First-principles data

The (001) surface of K2VBr6 (C2/m) (11.8 Å film) was studied in PBEsol+DMFT, where its largest lasting moment of a d shell in the paramagnet equals 1.119 μB and its largest instantaneous moment of a d shell equals 1.741 μB. Cd substituting for Sn (site 2 of 3) in ZrMn6Sn6 (P6/mmm) (1 in 18) was studied in PBEsol+DMFT, where its largest lasting moment of a d shell in the paramagnet equals 2.419 μB and its largest instantaneous moment of a d shell equals 2.915 μB. Within PBEsol+DMFT, neutral Co_Sn in CoPt9Sn2 (P4/mmm) (24-atom supercell) (remark: not the ground state) is found to have a largest lasting moment of a d shell in the paramagnet of 1.936 μB and a largest instantaneous moment of a d shell of 2.099 μB. Within PBEsol+DMFT, Sn_Sb in Ba3NiSb2O9 (P-3m1) (sublattice concentration 1/4) is found to have a largest lasting moment of a d shell in the paramagnet of 1.850 μB and a largest instantaneous moment of a d shell of 1.891 μB. Ni8Cu (I4/mmm) was studied in PBEsol+DMFT, where its largest lasting moment of a d shell in the paramagnet equals 0.325 μB, its largest instantaneous moment of a d shell equals 1.035 μB and its mass enhancement of the quasiparticles equals 2.276. Within PBEsol+DMFT, Fe3B2 (Immm) is found to have a largest lasting moment of a d shell in the paramagnet of 0.916 μB, a largest instantaneous moment of a d shell of 1.945 μB and a mass enhancement of the quasiparticles of 2.341. Within PBEsol+DMFT, Se_O (site 4 of 4) in NaFeSO4F (P-1) (sublattice concentration 1/16) is found to have a largest lasting moment of a d shell in the paramagnet of 3.892 μB and a largest instantaneous moment of a d shell of 3.906 μB. Within PBEsol+DMFT, Mn2Ir2Ni5 (C2/m) is found to have a largest lasting moment of a d shell in the paramagnet of 3.326 μB and a largest instantaneous moment of a d shell of 3.547 μB.